Computed values

| compound | symmetry | theory | shear modulus (Hill average) [GPa] | Young's modulus (Hill average) [GPa] | elastic constant C11 [GPa] | elastic constant C12 [GPa] | elastic constant C13 [GPa] | elastic constant C33 [GPa] |
|---|---|---|---|---|---|---|---|---|
| Ta2VC3 | P-3m1 | PET-OMat-S (machine-learned potential) | 188.2 | 466.2 | 536.6 | 174.8 | 186.9 | 508.9 |